r2SCAN gives the fcc Cu bicrystal boundary of Σ3 asymmetric tilt type, (771)∥(113), tilt axis [11̄0] a minimum Cu-Cu distance of 2.42 Å.